Compound, Space group, Case, Method, Result
NaNbO3, R3c, "(11-20) surface, 5.4 Å film", DFT (PBEsol), ionization potential 5.40 eV
B2 AlNi, -, "(110) surface plane, 12.1 Å film", PW91, density of states within about 0.2 eV of the Fermi level 0.471 states/eV per atom